1. amorphous InGaZnO4 of low density (4.75 g/cm³), O atom (bonded to 1 In, 1 Ga and 1 Zn; 3.59 Å from the defect) at an O vacancy (charge +2; the missing O was bonded to 2 In and 1 Zn; nearest metals Zn at 2.4 Å, Zn at 2.8 Å, In at 2.9 Å, Ga at 3.9 Å and Zn at 4.0 Å): r2SCAN (remark: not checked against measurements; a learned potential made the glass; includes a lasting rearrangement of the glass; without the cell's charged background, about 0.2 eV higher per unit of positive charge; with the core hole its sign may differ) initial-state O 1s binding-energy shift (relative to its element's mean in the defect-free film) 0.73 eV, initial-state O 1s binding-energy shift (relative to the same atom without the defect) 0.34 eV